{"compound": "Er2Cr2C3", "space_group": "C2/m, No. 12", "method": "r²SCAN", "resistivity–mean free path product along the worst axis [×10⁻¹⁶ Ω m²]": 54.3}